First-principles data

We ran PBE+D3(BJ) on Ga3InTe4 in P3m1 (remark: doubtful: the gap is so narrow that the bands may be inverted) and found that its conduction-band effective mass is 0.35 m_0. We ran DFT (LDA) on Ga2O7PSc in Cm (-0.75% uniaxial strain along [010]) and found that its conduction-band effective mass is 0.47 m_0. We ran DFT-PBEsol on HfO6SnZn2 in R3 (-1.2% biaxial strain in the (11-20) plane) and found that its conduction-band effective mass is 0.29 m_0. When Cu2InGaO4 in C2/m is calculated with AM05, the conduction-band effective mass is 0.46 m_0. When HgPbS2 in R3m is calculated with rev-vdW-DF2 (remark: doubtful), the conduction-band effective mass is 0.25 m_0. We ran DFT-PBEsol on O6Si2Sn in C222 and found that its conduction-band effective mass is 0.61 m_0. When α-mercury sulfide is calculated with PBE+D3(BJ), the conduction-band effective mass is 0.76 m_0. Experiment gives HgS (β, F-43m) an electron mass of 0.028 m_e. We ran PBE+D3 on orthorhombic perovskite magnesium metagermanate (-3% uniaxial strain along [001]) and found that its conduction-band effective mass is 0.36 m_0. When Al3B5N8 in Pmm2 is calculated with rev-vdW-DF2, the conduction-band effective mass is 0.68 m_0. When KLaO6Sn2 in P4/mmm is calculated with r2SCAN+rVV10, the conduction-band effective mass is 0.24 m_0. When Mo2SSe3 in Imm2 (+2% biaxial strain in the (010) plane) is calculated with DFT (LDA), the conduction-band effective mass is 0.62 m_0. When Sr2AlTaO6 (strontium aluminum tantalate) in P4/mmm is calculated with DFT-PBEsol (remark: doubtful), the conduction-band effective mass is 0.41 m_0.